Relaxed structures from a DFT study of interstitial C near the interface of nitrided SiO2 on the polar faces of 4H-SiC

They can include metastable forms and reference structures, such as a clean host or a free molecule. Learned potentials proposed many of the starting structures, and made any amorphous part.

A periodic cell (C84H3N13O62Si122, charge -1, net moment 1 μB), relaxed in r2SCAN:
284
Lattice="11.0972 0 0 -0.4268 11.089 0 -0.4669 -0.38 26.8402" pbc="T T T"
C 7.971 0.669 0.589
C 2.044 2.054 0.71
C 3.279 7.282 0.705
C 0.213 7.962 0.693
C 10.142 2.914 0.75
C 6.35 6.5 0.757
N 5.002 1.362 0.943
C 1.222 5.046 0.884
N 8.376 8.776 0.903
N 5.404 9.554 0.883
N 10.547 10.958 0.898
N 7.067 3.583 1
N 4.188 4.277 0.982
N 9.254 5.82 1
N 2.452 10.241 0.95
Si 9.73 1.133 1.284
Si 5.029 7.84 1.273
Si 1.993 8.548 1.345
Si 10.047 9.286 1.308
Si 7.104 9.998 1.274
Si 1.576 0.323 1.351
Si 6.676 1.884 1.374
Si 3.759 2.579 1.366
Si 0.758 3.308 1.413
Si 8.777 4.106 1.359
Si 5.838 4.761 1.44
Si 2.943 5.504 1.436
Si 8.056 7.063 1.406
Si 4.14 10.747 1.368
Si -0.158 6.242 1.453
C 9.683 1.127 3.209
C 4.992 7.762 3.202
C 1.992 8.492 3.242
C 10.123 9.236 3.223
C 7.125 10.012 3.206
C 1.578 0.374 3.25
C 6.705 1.845 3.264
C 3.712 2.585 3.268
C 0.744 3.327 3.291
C 8.831 4.077 3.269
C 5.852 4.823 3.312
C 2.884 5.558 3.306
C -0.12 6.285 3.313
C 7.981 7.047 3.285
C 4.141 10.724 3.261
Si 8.834 10.485 3.846
Si 6.277 0.13 3.886
Si 3.286 0.863 3.891
Si 0.295 1.599 3.874
Si 8.409 2.349 3.878
Si 5.427 3.083 3.902
Si 2.449 3.822 3.91
Si 10.541 4.553 3.904
Si 7.561 5.314 3.909
Si 4.584 6.056 3.909
Si 1.589 6.779 3.907
Si 9.69 7.531 3.902
Si 6.699 8.284 3.863
Si 3.711 8.997 3.866
Si 0.72 9.736 3.874
C 6.274 0.13 5.792
C 3.289 0.867 5.792
C 0.299 1.601 5.777
C 8.412 2.347 5.783
C 5.43 3.088 5.796
C 2.446 3.828 5.8
C 10.546 4.564 5.796
C 7.558 5.316 5.801
C 4.579 6.058 5.801
C 1.586 6.785 5.802
C 9.688 7.531 5.795
C 6.694 8.273 5.778
C 3.711 8.997 5.78
C 0.727 9.732 5.778
C 8.835 10.476 5.76
Si 1.58 0.367 6.395
Si 9.689 1.106 6.389
Si 6.708 1.855 6.412
Si 3.726 2.595 6.41
Si 0.733 3.33 6.4
Si 8.833 4.078 6.4
Si 5.853 4.818 6.418
Si 2.875 5.557 6.413
Si -0.13 6.297 6.405
Si 7.978 7.041 6.413
Si 4.994 7.777 6.419
Si 2.007 8.507 6.419
Si 10.116 9.253 6.407
Si 7.128 9.991 6.405
Si 4.14 10.723 6.412
C 1.584 0.361 8.282
C 9.69 1.101 8.276
C 6.707 1.858 8.309
C 3.732 2.599 8.294
C 0.735 3.333 8.29
C 8.828 4.085 8.281
C 5.849 4.817 8.313
C 2.878 5.558 8.298
C -0.133 6.303 8.289
C 7.982 7.04 8.314
C 4.993 7.773 8.316
C 2.006 8.507 8.324
C 10.119 9.256 8.308
C 7.127 9.989 8.306
C 4.139 10.722 8.315
Si -0.117 -0.109 8.932
Si 7.987 0.625 8.933
Si 4.998 1.363 8.938
Si 2.034 2.076 8.887
Si 10.094 2.834 8.866
Si 7.132 3.589 8.935
Si 4.145 4.323 8.947
Si 1.164 5.091 8.89
Si 9.268 5.8 8.931
Si 6.273 6.542 8.945
Si 0.292 8.017 8.95
Si 8.413 8.767 8.939
Si 5.42 9.491 8.947
Si 3.288 7.275 8.957
Si 2.429 10.232 8.954
C 10.088 2.833 10.72
C -0.108 -0.1 10.842
C 7.989 0.631 10.835
C 4.993 1.364 10.838
C 2.045 2.066 10.753
C 7.139 3.595 10.834
C 1.166 5.104 10.756
C 9.273 5.799 10.838
C 6.276 6.542 10.845
C 8.416 8.776 10.838
C 4.148 4.326 10.862
C 3.28 7.268 10.869
C 0.281 8.015 10.864
C 5.415 9.481 10.852
C 2.424 10.227 10.87
Si 0.733 3.332 11.157
Si 9.71 1.141 11.438
Si 6.7 1.87 11.445
Si 8.867 4.062 11.44
Si 7.992 7.045 11.442
Si 1.59 0.393 11.504
Si 3.706 2.598 11.466
Si 5.867 4.819 11.484
Si 2.846 5.538 11.495
Si -0.119 6.274 11.492
Si 4.987 7.749 11.498
Si 1.986 8.493 11.492
Si 10.12 9.279 11.479
Si 7.121 9.997 11.459
Si 4.141 10.724 11.466
C 0.736 3.327 12.883
C 9.727 1.17 13.339
C 6.685 1.883 13.317
C 8.001 7.057 13.309
C 7.112 10.008 13.349
C 3.69 2.61 13.38
C 8.903 4.049 13.361
C 5.906 4.83 13.403
C 2.826 5.502 13.437
C 4.97 7.721 13.424
C 1.97 8.485 13.38
C 10.115 9.312 13.392
C 4.139 10.711 13.36
C 1.593 0.416 13.499
C -0.125 6.252 13.451
Si 0.359 1.837 13.906
Si 8.408 2.358 13.929
Si 2.214 3.735 13.899
Si -0.373 4.382 13.908
Si 7.666 5.33 13.933
Si 3.686 8.983 13.937
Si 6.257 0.159 13.956
Si 3.335 0.887 14.014
Si 5.425 3.127 14.002
Si 9.681 7.583 13.963
Si 6.701 8.262 13.98
Si 8.806 10.553 13.951
Si 4.553 5.961 14.066
Si 1.57 6.733 14.095
Si 0.721 9.744 14.079
C 0.734 3.299 15.205
O 7.965 5.45 15.547
H 6.715 8.255 15.461
O 3.639 0.967 15.639
O 8.392 2.195 15.569
O 3.491 8.947 15.562
O 8.556 10.742 15.587
N 6.303 0.411 15.701
O 4.549 5.676 15.709
N 9.515 7.779 15.675
N 5.377 3.104 15.765
N 0.742 9.436 15.829
N 1.638 6.802 15.876
Si 7.926 0.759 16.202
Si 5.055 1.464 16.307
H 0.718 3.274 16.294
Si 2.139 8.445 16.309
Si 8.995 6.326 16.44
O 10.366 5.453 16.723
Si -0.618 8.784 16.708
Si 5.011 4.495 16.751
Si 0.62 6.267 17.198
O 6.122 5.185 17.724
O 8.22 6.792 17.747
O 0.041 7.699 17.734
O 7.931 0.882 17.777
O 3.916 3.926 17.848
O 2.608 8.434 17.834
O 9.751 9.692 17.83
O 4.89 1.512 17.92
Si 6.871 6.376 18.523
O 1.177 5.672 18.622
O 5.947 7.703 18.66
O 0.258 0.644 18.844
Si 3.976 2.578 18.771
O 2.485 1.986 18.962
Si 9.986 10.463 19.231
Si 7.612 0.407 19.283
O 5.999 10.379 19.299
Si 2.485 8.869 19.374
O 2.073 10.43 19.377
Si 1.701 0.737 19.587
Si 5.551 8.864 19.728
O 8.969 -0.273 19.794
O 7.442 5.867 19.935
Si 0.701 6.392 20.045
O 3.964 8.789 20.01
O 7.424 1.763 20.125
O 10.161 6.247 20.12
O 1.445 7.855 20.101
O 4.587 2.769 20.236
O -0.408 9.798 20.567
Si 8.811 5.561 20.75
O 8.932 3.935 20.819
O 6.319 8.485 21.089
O 1.393 0.844 21.186
Si 7.912 2.768 21.322
O 1.23 5.673 21.4
Si 5.13 2.657 21.761
O 6.529 3.468 21.801
Si 0.154 10.667 21.846
O 5.481 1.136 22.211
O 8.582 6.172 22.212
O 7.529 10.541 22.194
O 8.667 1.913 22.467
Si 6.617 9.248 22.473
O 3.977 3.191 22.74
O 10.474 0.071 22.772
O 1.17 9.863 22.817
Si 8.933 0.421 23.037
Si 1.336 5.832 23.008
O 5.235 9.768 23.125
O 2.44 6.934 23.442
O 7.415 8.248 23.417
Si 5.232 0.192 23.506
Si 7.742 6.671 23.482
O 1.827 4.415 23.588
O 6.344 5.876 23.609
O 3.648 0.2 23.725
O -0.051 6.28 23.698
Si 3.2 3.707 24.052
Si 1.989 10.353 24.138
O 7.271 3.432 24.537
O 8.604 0.148 24.608
O 6.02 0.655 24.843
O 4.199 4.746 24.781
Si 5.323 5.901 24.846
O 8.658 6.566 24.788
O 4.605 7.369 24.838
Si 3.006 7.547 24.824
O 2.553 9.078 24.933
O 1.504 0.165 25.113
O 2.709 2.546 25.067
Si 10.178 6.16 25.068
O 0.016 2.269 25.191
C 8.008 2.707 25.271
O 10.187 4.607 25.487
Si 7.481 0.907 25.563
Si 1.45 1.693 25.668
Si 9.758 3.043 25.751
O 2.48 6.719 26.13
O -0.284 7.271 26.103
O 6.176 5.85 26.213
H 0.805 4.681 26.636

A periodic cell (C84H3N13O62Si122), relaxed in r2SCAN:
284
Lattice="11.0972 0 0 -0.4268 11.089 0 -0.4669 -0.38 26.8402" pbc="T T T"
C 6.261 6.514 0.526
C 8.016 0.661 0.558
C 2.05 2.06 0.734
C 3.26 7.288 0.724
C 0.221 7.945 0.71
C 10.16 2.939 0.805
N 5.015 1.369 0.923
N 7.111 3.6 0.934
C 1.209 5.052 0.865
N 8.366 8.777 0.853
N 5.41 9.558 0.879
N 10.554 10.963 0.892
N 4.181 4.271 0.979
N 9.24 5.811 0.972
N 2.454 10.241 0.952
Si 9.75 1.127 1.315
Si 6.695 1.89 1.329
Si 5.841 4.789 1.344
Si 7.995 7.051 1.268
Si 5.018 7.838 1.258
Si 10.043 9.279 1.287
Si 7.107 9.994 1.263
Si 1.587 0.32 1.359
Si 3.769 2.58 1.38
Si 0.781 3.328 1.443
Si 8.791 4.123 1.419
Si 2.935 5.506 1.434
Si 1.989 8.55 1.37
Si 4.146 10.749 1.367
Si -0.168 6.244 1.464
C 9.692 1.128 3.215
C 6.719 1.853 3.225
C 5.859 4.837 3.239
C 7.95 7.043 3.193
C 4.984 7.77 3.18
C 10.119 9.233 3.2
C 7.131 10.02 3.184
C 1.579 0.373 3.252
C 3.719 2.585 3.267
C 0.752 3.329 3.303
C 8.834 4.081 3.285
C 2.876 5.557 3.297
C -0.129 6.278 3.311
C 1.987 8.497 3.252
C 4.143 10.73 3.252
Si 6.693 8.285 3.835
Si 8.837 10.481 3.842
Si 6.279 0.137 3.871
Si 3.29 0.863 3.895
Si 0.305 1.599 3.89
Si 8.412 2.348 3.881
Si 5.436 3.095 3.872
Si 2.458 3.823 3.92
Si 10.546 4.553 3.92
Si 7.551 5.327 3.884
Si 4.585 6.059 3.885
Si 1.584 6.781 3.909
Si 9.665 7.527 3.866
Si 3.71 9.002 3.864
Si 0.715 9.735 3.877
C 8.836 10.476 5.749
C 6.277 0.135 5.774
C 3.291 0.867 5.789
C 0.302 1.601 5.78
C 8.414 2.346 5.775
C 5.437 3.094 5.77
C 2.449 3.829 5.8
C 10.548 4.562 5.798
C 7.556 5.321 5.776
C 4.581 6.056 5.778
C 1.584 6.784 5.797
C 9.676 7.529 5.766
C 6.694 8.274 5.752
C 3.712 8.998 5.772
C 0.723 9.731 5.774
Si 1.581 0.364 6.4
Si 9.69 1.105 6.39
Si 6.708 1.857 6.406
Si 3.732 2.596 6.405
Si 0.736 3.33 6.407
Si 8.83 4.081 6.395
Si 5.854 4.821 6.408
Si 2.877 5.559 6.41
Si -0.135 6.3 6.4
Si 7.974 7.043 6.403
Si 4.996 7.777 6.407
Si 2.006 8.508 6.418
Si 10.112 9.249 6.401
Si 7.128 9.991 6.395
Si 4.143 10.724 6.41
C 1.585 0.36 8.281
C 9.69 1.1 8.271
C 6.706 1.859 8.299
C 3.736 2.599 8.287
C 0.737 3.333 8.289
C 8.826 4.085 8.272
C 5.849 4.818 8.302
C 2.88 5.559 8.292
C -0.135 6.306 8.281
C 7.98 7.04 8.302
C 4.994 7.772 8.304
C 2.006 8.507 8.319
C 10.118 9.253 8.299
C 7.126 9.988 8.294
C 4.141 10.722 8.309
Si -0.116 -0.111 8.931
Si 7.986 0.624 8.928
Si 4.998 1.361 8.938
Si 2.037 2.075 8.887
Si 10.093 2.835 8.863
Si 7.131 3.589 8.931
Si 4.146 4.323 8.946
Si 1.164 5.093 8.888
Si 9.267 5.801 8.927
Si 6.273 6.542 8.94
Si 0.292 8.017 8.949
Si 8.411 8.767 8.935
Si 5.421 9.49 8.944
Si 3.289 7.275 8.956
Si 2.431 10.23 8.955
C 10.088 2.833 10.715
C -0.108 -0.102 10.84
C 7.988 0.63 10.829
C 4.993 1.361 10.836
C 2.047 2.065 10.751
C 7.138 3.594 10.829
C 1.167 5.104 10.753
C 9.273 5.798 10.833
C 6.276 6.541 10.839
C 8.415 8.775 10.832
C 5.414 9.481 10.848
C 4.148 4.325 10.86
C 3.281 7.267 10.867
C 0.281 8.014 10.862
C 2.425 10.224 10.871
Si 0.734 3.331 11.156
Si 9.71 1.14 11.436
Si 6.7 1.869 11.444
Si 8.866 4.061 11.437
Si 7.991 7.044 11.439
Si 1.592 0.391 11.507
Si 3.706 2.596 11.469
Si 5.867 4.819 11.483
Si 2.847 5.538 11.499
Si -0.119 6.273 11.492
Si 4.987 7.748 11.498
Si 1.985 8.49 11.497
Si 10.119 9.277 11.479
Si 7.12 9.996 11.457
Si 4.141 10.722 11.471
C 0.738 3.325 12.881
C 9.727 1.168 13.335
C 6.685 1.882 13.316
C 8 7.055 13.306
C 7.111 10.008 13.347
C 3.692 2.607 13.383
C 8.903 4.047 13.358
C 5.908 4.83 13.401
C 2.829 5.5 13.447
C 4.971 7.721 13.424
C 1.968 8.479 13.388
C 10.114 9.308 13.392
C 4.137 10.709 13.366
C 1.595 0.413 13.505
C -0.125 6.248 13.452
Si 0.359 1.835 13.906
Si 8.409 2.356 13.927
Si 2.215 3.731 13.902
Si -0.372 4.378 13.907
Si 7.667 5.327 13.932
Si 3.684 8.979 13.946
Si 8.806 10.551 13.948
Si 6.255 0.159 13.958
Si 3.338 0.886 14.027
Si 5.425 3.127 14.002
Si 9.679 7.578 13.964
Si 6.702 8.262 13.979
Si 4.56 5.963 14.071
Si 1.567 6.724 14.11
Si 0.719 9.74 14.084
C 0.733 3.294 15.204
O 7.966 5.444 15.549
H 6.718 8.255 15.46
O 8.396 2.193 15.568
O 3.485 8.937 15.572
O 8.558 10.739 15.584
N 6.304 0.415 15.705
O 3.648 0.975 15.655
O 4.583 5.693 15.718
N 9.512 7.765 15.678
N 5.382 3.111 15.767
N 0.734 9.425 15.835
N 1.629 6.789 15.899
Si 7.93 0.757 16.197
Si 5.066 1.476 16.32
H 0.715 3.268 16.293
Si 2.131 8.434 16.315
Si 9.004 6.308 16.443
O 10.374 5.438 16.73
Si -0.629 8.773 16.71
Si 5.041 4.506 16.755
Si 0.608 6.264 17.235
O 6.169 5.155 17.741
O 7.928 0.875 17.774
O 8.264 6.756 17.778
O 0.02 7.697 17.755
O 2.582 8.416 17.846
O 9.726 9.682 17.827
O 4.931 1.552 17.944
O 3.941 3.962 17.863
Si 6.914 6.342 18.548
O 1.108 5.674 18.691
O 5.98 7.666 18.661
O 0.311 0.625 18.767
Si 3.989 2.613 18.776
O 2.504 1.994 18.893
Si 10.02 10.476 19.2
Si 7.636 0.397 19.279
O 6.059 10.334 19.328
Si 2.486 8.859 19.381
O 2.118 10.434 19.388
Si 1.738 0.745 19.527
Si 5.564 8.821 19.719
O 9.035 -0.191 19.794
O 7.471 5.849 19.976
O 3.977 8.765 19.988
O 7.408 1.754 20.124
Si 0.698 6.396 20.131
O 1.447 7.86 20.141
O 4.495 2.813 20.295
O 10.158 6.265 20.351
O -0.358 9.826 20.541
O 8.95 3.914 20.922
Si 8.778 5.545 20.885
O 1.42 0.904 21.123
O 6.275 8.4 21.104
Si 7.904 2.734 21.326
O 1.311 5.68 21.464
Si 5.098 2.735 21.793
O 6.53 3.496 21.763
Si 0.213 10.721 21.796
O 7.571 10.438 22.093
O 5.452 1.22 22.26
O 8.368 6.067 22.364
Si 6.587 9.216 22.445
O 8.551 1.83 22.518
O 10.51 0.119 22.698
O 1.255 9.973 22.79
O 4.113 3.379 22.892
Si 8.947 0.315 22.961
Si 1.419 5.843 23.068
O 5.237 9.822 23.085
Si 5.295 0.238 23.535
O 2.496 6.983 23.496
O 7.305 8.243 23.471
O 1.946 4.478 23.727
Si 7.716 6.714 23.681
O -0.007 6.175 23.754
O 3.738 0.255 23.879
C 7.193 3.726 24.211
Si 3.329 3.828 24.235
Si 2.03 10.417 24.15
O 6.432 5.961 24.309
O 8.664 -0.136 24.513
O 6.239 3.281 24.629
O 6.216 0.663 24.817
O 8.78 6.752 24.866
Si 3 7.606 24.896
O 2.511 9.122 24.957
O 1.526 0.224 25.107
O 4.229 4.878 25.105
Si 10.202 6.081 25.106
O 4.6 7.504 25.115
O 0.089 2.306 25.212
O 2.801 2.596 25.159
O 8.46 2.148 25.374
O 9.926 4.496 25.431
Si 7.69 0.697 25.523
Si 5.305 6.068 25.458
Si 1.527 1.729 25.702
Si 9.818 2.917 25.827
O 2.425 6.751 26.159
O -0.202 7.134 26.156
H 0.796 4.67 26.615

A periodic cell (C84H3N13O62Si122, charge +2), relaxed in r2SCAN:
284
Lattice="11.0972 0 0 -0.4268 11.089 0 -0.4669 -0.38 26.8402" pbc="T T T"
C 7.966 0.59 0.606
C 2.06 2.012 0.708
C 10.098 2.816 0.657
C 6.331 6.504 0.719
C 3.275 7.237 0.679
C 0.195 7.873 0.656
N 7.076 3.498 0.81
C 1.19 4.995 0.811
N 5.005 1.306 0.925
N 4.176 4.231 0.942
N 8.369 8.718 0.876
N 5.395 9.501 0.866
N 2.444 10.186 0.926
N 10.54 10.904 0.866
N 9.259 5.765 0.968
Si 1.584 0.265 1.345
Si 9.732 1.032 1.315
Si 5.005 7.804 1.299
Si 1.983 8.488 1.321
Si 10.044 9.215 1.284
Si 7.089 9.901 1.283
Si 3.761 2.539 1.387
Si 0.777 3.265 1.371
Si 8.894 4.101 1.415
Si 5.777 4.79 1.393
Si 2.918 5.47 1.401
Si 8.042 7.02 1.399
Si 4.12 10.672 1.368
Si 6.637 1.725 1.456
Si -0.146 6.204 1.455
C 1.577 0.329 3.227
C 9.683 1.077 3.196
C 0.728 3.276 3.237
C 8.827 4.017 3.248
C 5.873 4.767 3.243
C 4.986 7.721 3.198
C 1.985 8.446 3.214
C 10.126 9.185 3.19
C 7.124 9.967 3.189
C 4.137 10.679 3.244
C 6.708 1.812 3.271
C 3.717 2.542 3.255
C 2.874 5.51 3.263
C -0.121 6.233 3.296
C 7.984 7.001 3.26
Si 8.839 10.426 3.848
Si 6.267 0.069 3.9
Si 3.283 0.817 3.895
Si 0.303 1.55 3.876
Si 8.42 2.292 3.895
Si 5.416 3.05 3.908
Si 2.444 3.781 3.896
Si 10.556 4.512 3.908
Si 7.562 5.282 3.902
Si 4.577 6.012 3.889
Si 1.589 6.739 3.903
Si 9.693 7.489 3.902
Si 6.696 8.237 3.87
Si 3.7 8.952 3.872
Si 0.721 9.689 3.87
C 8.839 10.439 5.743
C 6.277 0.097 5.78
C 3.292 0.834 5.777
C 0.303 1.568 5.758
C 8.417 2.312 5.769
C 5.434 3.059 5.778
C 2.442 3.794 5.772
C 10.547 4.527 5.776
C 7.561 5.279 5.774
C 4.584 6.016 5.769
C 1.59 6.751 5.783
C 9.692 7.497 5.778
C 6.698 8.238 5.763
C 3.711 8.963 5.767
C 0.729 9.698 5.76
Si 1.584 0.332 6.398
Si 9.696 1.07 6.393
Si 6.709 1.823 6.418
Si 3.725 2.564 6.409
Si 0.736 3.296 6.403
Si 8.836 4.046 6.404
Si 5.856 4.788 6.421
Si 2.877 5.523 6.409
Si -0.125 6.266 6.406
Si 7.984 7.009 6.415
Si 4.996 7.743 6.416
Si 2.008 8.475 6.424
Si 10.122 9.219 6.411
Si 7.133 9.957 6.41
Si 4.139 10.69 6.419
C 1.59 0.339 8.271
C 9.696 1.078 8.264
C 6.712 1.837 8.296
C 3.737 2.579 8.279
C 0.742 3.312 8.275
C 8.834 4.064 8.267
C 5.855 4.798 8.3
C 2.884 5.536 8.282
C -0.127 6.281 8.275
C 7.987 7.017 8.3
C 4.997 7.749 8.301
C 2.01 8.485 8.314
C 10.125 9.233 8.297
C 7.133 9.967 8.294
C 4.144 10.701 8.305
Si 7.992 0.605 8.933
Si 5.002 1.343 8.94
Si 2.04 2.056 8.888
Si 10.101 2.815 8.864
Si 7.138 3.57 8.935
Si 4.15 4.305 8.948
Si 1.17 5.072 8.89
Si 9.276 5.783 8.933
Si 6.279 6.524 8.947
Si 8.419 8.747 8.941
Si 5.426 9.47 8.948
Si -0.536 10.958 8.934
Si 3.293 7.255 8.959
Si 0.299 7.997 8.954
Si 2.435 10.211 8.959
C 2.054 2.058 10.746
C 10.097 2.825 10.708
C 1.174 5.096 10.748
C -0.098 -0.11 10.833
C 7.996 0.622 10.825
C 5 1.355 10.829
C 7.147 3.587 10.823
C 9.283 5.793 10.83
C 6.285 6.535 10.838
C 8.425 8.768 10.831
C 5.423 9.473 10.844
C 4.156 4.319 10.854
C 3.288 7.26 10.863
C 0.29 8.005 10.859
C 2.433 10.218 10.866
Si 0.742 3.325 11.157
Si 9.721 1.133 11.432
Si 6.707 1.864 11.443
Si 8.876 4.058 11.436
Si 8.002 7.04 11.446
Si 1.6 0.385 11.509
Si 3.714 2.592 11.469
Si 5.876 4.814 11.483
Si 2.852 5.532 11.499
Si -0.11 6.268 11.5
Si 4.995 7.744 11.501
Si 1.993 8.487 11.5
Si 10.13 9.27 11.481
Si 7.129 9.99 11.46
Si 4.151 10.717 11.47
C 0.747 3.33 12.88
C 9.739 1.171 13.323
C 6.695 1.888 13.31
C 8.915 4.058 13.348
C 8.014 7.062 13.311
C 7.124 10.011 13.347
C 3.703 2.615 13.378
C 5.918 4.837 13.395
C 2.834 5.507 13.439
C 4.978 7.727 13.421
C 1.977 8.491 13.387
C 10.129 9.314 13.389
C 4.153 10.714 13.361
C 1.606 0.42 13.499
C -0.113 6.257 13.461
Si 0.369 1.841 13.904
Si 8.423 2.367 13.904
Si 2.224 3.738 13.901
Si -0.362 4.385 13.908
Si 7.679 5.335 13.933
Si 3.693 8.989 13.947
Si 8.823 10.555 13.941
Si 6.273 0.165 13.959
Si 3.351 0.893 14.016
Si 5.438 3.139 14.001
Si 9.692 7.594 13.977
Si 6.711 8.266 13.98
Si 4.564 5.97 14.059
Si 1.584 6.745 14.109
Si 0.728 9.754 14.092
C 0.74 3.302 15.203
O 8.424 2.219 15.541
O 7.977 5.459 15.549
H 6.721 8.26 15.462
O 3.669 0.983 15.638
O 3.491 8.969 15.571
O 8.594 10.75 15.58
N 6.338 0.435 15.709
O 4.566 5.705 15.701
N 9.524 7.805 15.694
N 5.399 3.134 15.769
N 1.654 6.835 15.895
N 0.737 9.468 15.852
Si 7.973 0.785 16.171
Si 5.083 1.49 16.302
H 0.721 3.278 16.292
Si 2.145 8.484 16.34
Si 9.001 6.342 16.442
Si 5.02 4.534 16.75
O 10.375 5.481 16.74
Si -0.625 8.821 16.744
Si 0.627 6.299 17.203
O 8.062 0.943 17.747
O 3.914 3.956 17.836
O 6.084 5.268 17.761
O 8.226 6.805 17.753
O 0.067 7.737 17.755
O 4.907 1.546 17.917
O 2.635 8.514 17.869
O 9.737 9.696 17.92
Si 6.848 6.478 18.513
O 1.179 5.71 18.637
Si 3.972 2.606 18.74
O 5.974 7.839 18.658
O 0.236 0.665 18.91
O 2.488 2.003 18.96
Si 7.617 0.496 19.21
O 5.959 10.533 19.175
Si 9.937 10.507 19.303
Si 2.538 8.915 19.419
O 2.06 10.459 19.487
Si 1.697 0.777 19.612
Si 5.608 9.026 19.697
O 8.909 -0.2 19.88
O 7.391 6.071 19.98
Si 0.707 6.456 20.034
O 7.402 1.86 20.05
O 10.155 6.424 20.099
O 4.035 8.881 20.065
O 4.588 2.806 20.219
O 1.511 7.882 20.156
O 8.909 4.078 20.586
Si 8.81 5.708 20.666
O -0.503 9.912 20.715
O 6.576 8.865 21.002
Si 7.925 2.931 21.14
O 1.391 0.952 21.22
O 1.134 5.647 21.389
Si 5.178 2.673 21.701
O 6.561 3.521 21.79
Si 0.577 -0.279 21.909
O 5.552 1.143 22.149
O 8.624 6.133 22.212
O 8.769 2.184 22.327
Si 6.755 9.378 22.505
O 4.098 3.151 22.783
O 1.158 9.951 22.839
O 7.621 10.747 22.808
O 10.564 0.337 22.953
Si 1.261 5.703 22.987
O 5.282 9.751 23.049
Si 9.066 0.84 23.106
Si 5.287 0.168 23.4
Si 7.75 6.67 23.43
O 7.479 8.255 23.361
O 1.882 4.311 23.515
O 2.235 6.901 23.462
O 6.36 5.863 23.581
O 3.734 0.188 23.752
O -0.138 5.904 23.766
Si 3.269 3.698 24.032
Si 2.045 10.35 24.128
O 4.533 7.397 24.62
O 6.205 0.584 24.713
O 8.803 1.426 24.84
O 4.197 4.791 24.775
Si 5.293 5.975 24.774
O 8.595 6.513 24.788
Si 2.937 7.517 24.764
O 2.532 9.053 24.917
O 0.207 2.269 25.131
O 2.849 2.543 25.104
Si 10.034 5.905 25.076
O 1.612 0.15 25.157
O 6.585 3.586 25.317
O 9.703 4.274 25.341
Si 1.619 1.666 25.683
Si 9.881 2.717 25.675
Si 7.326 1.018 25.753
O 2.516 6.689 26.107
O -0.327 6.973 26.112
C 6.785 2.807 26.2
O 6.12 6.072 26.161
H 0.778 4.658 26.559
